{"compound": "rutile HfO2", "space_group": "P42/mnm", "system": "(001) surface, 9.7 Å film", "method": "PBE", "average nearest-neighbor distance ⟨dNN⟩ [Å]": 1.979, "height difference between the highest and lowest nuclei in the film [Å]": 8.177, "shortest interatomic distance [Å]": 1.936}
{"compound": "hexagonal ordered Ta0.5Nb0.5N(11-20)", "space_group": "P-6m2", "system": "7.4-Å-thick slab", "method": "PET-OMAD-S (machine-learned potential)", "γ_surf [J m⁻²]": 2.57}
{"compound": "InSb", "space_group": "P3m1", "system": "O substituting for Sb, 1 in 18", "method": "PBEsol", "cell length a [Å]": 4.546, "c-axis lattice parameter [Å]": 7.459, "mean dopant–neighbour distance over the 4 closest atoms [Å]": 2.323, "atomic volume change ΔΩ/Ω0 [%]": -3.845}
{"compound": "B-Ta2O5", "space_group": "C2/c", "system": "(001) surface, 8.0 Å film", "method": "PBEsol", "ionisation energy [eV]": 8.35}
{"compound": "A15 Cr3Si", "system": "Ga_{Si}, doped with 25% gallium", "method": "revPBE+SOC", "density of electronic states g(E) within roughly 0.4 eV on either side of the Fermi level [states/eV per atom]": 0.709}
{"compound": "La2Sc8AlInN12", "space_group": "C2/m", "method": "LDA", "remark": "doubtful: it includes the strain energy of another functional's geometry", "ΔHf [eV/atom]": -1.77}
{"compound": "rhombohedral ordered Sn0.375Si0.625", "space_group": "R3m", "system": "neutral V_{Si} (site 5 of 5), 32-atom simulation cell", "method": "PBE", "density of electronic states g(E) within roughly 0.4 eV on either side of the Fermi level [states/eV per atom]": 0.169}
{"compound": "theta-Al2O3(100)", "space_group": "C2/m", "system": "17.4-Å-thick slab", "experiment": "Al2O3 (amorphous): electron affinity 3 eV", "method": "PBEsol", "E_vac − E_CBM [eV]": 2.77}
{"compound": "MnP-type PdGe(010)", "system": "3.5-Å-thick slab", "method": "optB86b-vdW", "remark": "doubtful: it includes the strain energy of another functional's geometry", "γ_surf [J m⁻²]": 1.16}
{"compound": "alpha-PbO2-type SnO2", "space_group": "Pbcn", "experiment": "SnO2 (tetragonal, P42/mnm): formation enthalpy -577.63 kJ/mol (298 K)", "method": "PBE", "remark": "doubtful: it includes the strain energy of another functional's geometry", "ΔHf [eV/atom]": -1.45}
{"compound": "zinc blende CdSe(110)", "system": "10.8-Å-thick slab", "method": "PBEsol", "γ_surf [J m⁻²]": 0.34}
{"compound": "wurtzite AlAs", "system": "Ge_{Al}, 1 out of 18", "experiment": "undoped AlAs (phase not stated): band gap 2.2 eV (at 0 or 4 K)", "method": "PBE0", "calculated widest gap in the density of states around EF [eV]": 1.104, "calculated E_LUMO − E_HOMO [eV]": 0.755, "max. atomic spin moment ms [μ_B]": 0.139}